* trigonal Ba2PbS3 [P-3m1, no. 164]: DFT (PBEsol) atomic volume 29.7 Å³ per atom
* orthorhombic Ba3BiAs4 [Immm, no. 71]: DFT (PBEsol) atomic volume 32.7 Å³ per atom